DFT results

AsSI (C2/m, no. 12) (cell parameters taken from SbSI) was studied in r2SCAN+D3(BJ), where its lowest optical phonon at the zone centre (negative if imaginary) equals -105.3 cm⁻¹.